First-principles data

MACE-MPA-0 (machine-learned potential) gives the barium copper oxide Ba₂Cu₃O₅ (Immm) a bulk modulus of 71 GPa.
r2SCAN+D4 predicts that a neutral nitrogen interstitial (Nᵢ) in strontium copper oxide Sr₅Cu₂O₈ (I4/mmm) (45-atom host supercell, chemical potentials taken from the elemental phases) has a formation energy of 2.88 eV.
DFT-r2SCAN gives a neutral Ge-on-Mn antisite (site 1 of 3) in Mn4Fe2GeSi (P-4m2) (32-atom cell, from the pure elements) (remark: doubtful: the cell may not be fully relaxed) a formation energy of 0.22 eV.
HSE03 predicts that a neutral P-on-Ru antisite in CoRuP2 (P21/m) (32-atom cell) has a density of states within about 0.4 eV of the Fermi level of 0.348 states/eV per atom.
DFT-PBEsol predicts that a neutral germanium antisite on the platinum site (Ge_Pt) in barium platinum tin germanide BaPtSnGe₂ (I4mm) (25-atom host supercell, chemical potentials taken from the elemental phases) has a formation energy of 1.83 eV.
DFT-HSE06 predicts that Cs2AuCuTeSe (P1) has a bulk modulus of 12 GPa.
r2SCAN+rVV10 predicts that a neutral vacant aluminum site (Va_Al) (site 1 of 9) in Pt-Ni-Al compound PtNiAl₃ (P3m1) (periodic cell with 45 atoms) has a density of states within about 0.4 eV of the Fermi level of 0.260 states/eV per atom.
r2SCAN+rVV10 gives the manganese cobalt nickel selenide MnCoNiSe₃ (P2₁/m) (remark: doubtful) a volume of 18.6 Å³/atom.